Q: What does r2SCAN give for Al3PtFe2 in P4/mmm (+2% uniaxial strain along [100], other dimensions held) (remark: doubtful)?
A: The strain energy is 23.52 meV per atom.

Q: What does PET-OMat-S (machine-learned potential) give for Hf4MnCu in P4/mmm (-0.5% uniaxial strain along [100])?
A: The strain energy is 0.242 meV per atom and the σ (uniaxial, tension positive) is -0.817 GPa.

Task: estimate the MACE-MPA-0 (machine-learned potential) result for SnHg2Cu4GeSe8 in Amm2 (+1.5% shear strain between [010] and [100]).
Answer: strain energy 0.162 meV per atom and shearing stress 0.140 GPa

Q: What does r2SCAN+SOC give for ZrPtSi in Pnma (+3.6% uniaxial strain along [100], other dimensions held)?
A: The strain energy is 18.62 meV per atom and the σ (uniaxial, tension positive) is 9.661 GPa.

Task: estimate the SevenNet-l3i5 (machine-learned potential) result for Cs5AuO2Te in P4/mmm (-0.75% uniaxial strain along [001]).
Answer: strain energy 0.203 meV per atom and σ (uniaxial, tension positive) -0.221 GPa

Q: What does PBEsol give for KBe2F5 in C2 (+0.5% uniaxial strain along [001])?
A: The strain energy is -0.034 meV per atom and the σ (uniaxial, tension positive) is 0.101 GPa.

Task: estimate the PET-OMat-S (machine-learned potential) result for Cu2Ni9Fe in P4/mmm (+2.4% uniaxial strain along [001]).
Answer: strain energy 2.719 meV per atom and σ (uniaxial, tension positive) 3.392 GPa

Q: What does non-SCC DFTB (tight binding) give for beta-cristobalite SiO2 in I-42d (-2.4% biaxial strain in the (100) plane)?
A: The strain energy is 5.881 meV per atom and the half-trace of the in-plane stress tensor (compression negative) is -2.854 GPa.

Q: What does MACE-MPA-0+D3(BJ) (machine-learned potential) give for Sn5MgO6 in P4mm (+1% biaxial strain in the (001) plane)?
A: The strain energy is 1.544 meV per atom and the half-trace of the in-plane stress tensor (compression negative) is 1.339 GPa.

Q: What does SevenNet-0 (machine-learned potential) give for Co5Y2P2 in P4/mmm (+1.5% biaxial strain in the (001) plane)?
A: The strain energy is -2.322 meV per atom and the half-trace of the in-plane stress tensor (compression negative) is -1.497 GPa.

Q: What does PBEsol+D3 give for trifluoroiodomethane in Cmc2_1 (+1.5% biaxial strain in the (010) plane, other dimensions held)?
A: The strain energy is 0.513 meV per atom and the half-trace of the in-plane stress tensor (compression negative) is 0.266 GPa.

Task: estimate the PBEsol result for ordered Si0.3Ge0.7 in I-4m2 (+2.4% uniaxial strain along [100], other dimensions held).
Answer: strain energy 5.605 meV per atom and σ (uniaxial, tension positive) 3.498 GPa

Q: What does PET-OMat-S (machine-learned potential) give for Cr3Hf2Ta3C8 in P2/m (+3% uniaxial strain along [001])?
A: The strain energy is 9.600 meV per atom and the σ (uniaxial, tension positive) is 9.925 GPa.

Q: What does MACE-MPA-0 (machine-learned potential) give for Sn3PtS7Te in R3m (+2% uniaxial strain along [0001])?
A: The strain energy is 2.444 meV per atom and the σ (uniaxial, tension positive) is 1.583 GPa.

Q: What does Stillinger-Weber (force field) give for Zn4Hg4SeSTe6 in P1 (+1.2% biaxial strain in the (001) plane)?
A: The strain energy is 2.129 meV per atom and the half-trace of the in-plane stress tensor (compression negative) is 0.975 GPa.

Q: What does vdW-DF2 give for Ga4AlBAs6 in P3m1 (+2% biaxial strain in the (11-20) plane, other dimensions held)?
A: The strain energy is 7.332 meV per atom and the half-trace of the in-plane stress tensor (compression negative) is 2.328 GPa.